With r²SCAN, we obtain for a Ta atom (bonded to 5 N at 2.13 to 2.26 Å; in the electrode's outer plane) in a stack of TaN(001)/a-HfO$_2$/TaN(001) MIM structure (remark: one small model of the interface) a ground-state Bader charge of Ta of 1.67 e.